DFT results

Ca as a dilute alloying solute in Ti3C (Immm) was studied in r2SCAN, where its E_sol(Ca) equals 2.48 eV, its solution energy of Ca referenced to its chemical potential at saturation equals 2.48 eV and its Ca solute misfit volume ΔV equals 8.8 Å³.